Computed values

compound & symmetry & system & theory & remark & result \\
\hline
a-SiO2 (4.1 OH/nm²) & - & reaction O-H* + SiMe3(NHSiMe3) → O-SiMe2(NHSiMe3)* + CH4 (first ligand exchange), 1.45 nm² cell & RPBE//r2SCAN+rVV10 & r2SCAN+rVV10 missed its lab check on barriers; one patch of a glass that a learned potential made & reaction barrier with respect to the adsorbed initial state 1.48 eV; TS energy relative to isolated reactants 1.76 eV; reverse barrier height measured from the adsorbed product state 2.56 eV; overall ΔE‡ including the desorption step (greatest rise from any state to any that follows it) 1.76 eV \\
gas-phase ion-pair formation e⁻ + BH2Me → BHMe⁺ + H⁻ + e⁻ & - & - & PBE0-D3(BJ)//ωB97X-D3(BJ) & not checked against measurements & thermodynamic energy threshold E_thr at 0 K 10.74 eV \\
a-InGaZnO4 & - & In atom (bonded to 5 O and 1 H; to 6 O without the defect; 2.09 Å from the defect) at an O vacancy holding one H (charge -1; as H on metal; the missing O was bonded to 3 In and 1 Ga; nearest metals Ga at 2.0 Å, Ga at 2.2 Å, In at 2.3 Å, In at 2.3 Å and In at 2.9 Å) & LAK on r2SCAN geometries & such values missed their lab check, which had only other elements; a learned potential made the glass; metals trap two of the electrons, and in HSE06 such forms are almost never as stable as charge +1; includes a lasting rearrangement of the glass & quadrupole coupling constant C_Q of ¹¹⁵In -125 MHz \\
bare m-HfO2(-111) surface & - & C atom (bonded to 3 H and Al, and to Hf of the surface) of intact adsorbed AlMe2Cl, coverage 0.76 per nm² & PBEsol ΔSCF on r2SCAN+rVV10 geometries & not checked against measurements & C 1s core-electron binding energy shift (ΔCEBE) relative to C attached to 3 H and Al in an isolated (CH3)2AlCl molecule -1.13 eV \\
In on B's site beside a vacancy of N in free-standing monolayer h-BN & - & - & dielectric-dependent range-separated hybrid r2SCAN & - & equilibrium charge state at midgap 0.00 e; stable charge state, max. 1 e; minimum stable charge state -1 e \\
a-Si3N4 slab terminated by NH2 (4.3 nm⁻²) and NH (4.3 nm⁻²) & - & reaction CHO2* + H2O → HCOOH + OH* at a full inhibitor layer of HCOOH (bound by HCOOH + NH2* → CHO2* + NH3; 4.3 per nm²), 1.16 nm² cell, gas at 10 Pa & transition-state theory on rev-vdW-DF2//r2SCAN+rVV10 & r2SCAN+rVV10 missed its lab check on layers' densities and losses; its edge-sharing tetrahedra may be unusually reactive; one patch of a glass that a learned potential made; the loss may only thin the layer; the slab has a lower form & log10 of net reaction events per site per second at 150 °C, disregarding competing reactions -3.3; log10 of net reaction events per site per second at 250 °C, disregarding competing reactions -2.7; log10 of net reaction events per site per second at 350 °C, disregarding competing reactions -2.3; log10 of net reaction events per site per second at 450 °C, disregarding competing reactions -1.9 \\
amorphous In-Ga-Zn oxide (In:Ga:Zn = 2:1:3) & - & Ga atom (neighbours O at 1.83, 1.85 and 1.85 Å; H at 1.68 Å; nearest metal In at 3.04 Å; 1.68 Å from the defect) at an O vacancy holding one H (charge +1; as H on metal; the missing O was bonded to 1 In, 1 Ga and 2 Zn; nearest metals Ga at 1.8 Å, Zn at 2.0 Å, Zn at 2.4 Å, In at 2.6 Å and Zn at 3.5 Å) & DFT (r2SCAN) & such values missed their lab check; a learned potential made the glass & ⁷¹Ga quadrupolar coupling constant C_Q -9.2 MHz; η_Q 0.50 \\
zirconium-doped tetragonal-phase HfO2 (P42/nmc), doping level 25% of cation sites & - & stress-free, one quasi-random Hf24Zr8O64 cell & DFT-LDA & - & calculated band gap (counting any defect levels) 4.29 eV \\
Ru(0001) with an ordered (2×2) adlayer of hcp-site O at θ = 1/4 & - & reaction HfCl4 → HfCl3* + Cl* (dissociative adsorption), 1.01 nm² cell & transition-state theory on RPBE//r2SCAN+rVV10 & r2SCAN+rVV10 missed its lab check on barriers & base-10 logarithm of the rate constant (s⁻¹) at 100 °C, with the adsorbed state as the initial state 9.0; base-10 logarithm of the rate constant (s⁻¹) at 200 °C, with the adsorbed state as the initial state 9.7; base-10 logarithm of the rate constant (s⁻¹) at 300 °C, with the adsorbed state as the initial state 10.2; base-10 logarithm of the rate constant (s⁻¹) at 400 °C, with the adsorbed state as the initial state 10.6 \\
bare Si(100), with buckled dimers (p(2×2)) & - & C atom (in C9H24HfN3; bonded to 2 H, N and C; one of 3 alike) of the adsorbed product of the step Hf(NEtMe)4 → Hf(NEtMe)3* + NEtMe*, coverage 0.85 per nm² & r2SCAN on r2SCAN+rVV10 geometries & the product may have lower forms & ground-state Bader charge of C 0.25 e; Bader charge on C in the core-hole state, including the charge of the hole -0.78 e; adsorbate's uptake of Bader electrons in response to core ionisation (overstates the charge transfer) 0.25; spread of the C 1s initial-state shifts across like atoms (highest minus lowest) 0.08 eV \\
NbPd2 & Immm & - & RPBE & not checked against measurements & λ_ep 0.389; λ_tr along the a axis 0.497; transport electron-phonon coupling constant λ_tr along b 0.354; transport electron-phonon coupling constant λ_tr along c 0.369; logarithmic average phonon frequency ω_log 15.2 meV \\
thermal atomic layer deposition of IrSi from sequential IrF6 and SiH3CH3 pulses on the silicon-terminated IrSi(011) surface (lattice parameters b < a < c) & - & doses: 10 Pa for 2 s then 100 Pa for 10 s, with 5 s purges & a mean-field microkinetic model on rev-vdW-DF2 (worse than guessing on published processes) & this model missed its lab check; depends on steps whose barriers are unknown; some by-products' volatility is assumed; saturation is unsure, as dense layers rebuild the surface; by-products leave only because the model's crowding weakens their binding; self-limited growth; the amount may depend on the film's assumed reach & net Ir GPC at 300 °C 8.6 atoms/nm²; net Si GPC at 300 °C 11 atoms/nm² \\